tetragonal MgSnN2 (I-42d)
functional: DFT-r2SCAN
Raman shift of the strongest line: 559 cm^-1
% of total integrated Raman intensity in the dominant peak: 63
absolute Raman efficiency of the dominant peak: 730 ×10⁻⁹ per cm per sr
Raman scattering efficiency integrated over the whole spectrum: 1200 ×10⁻⁹ per cm per sr
average ion-clamped dielectric constant: 5.65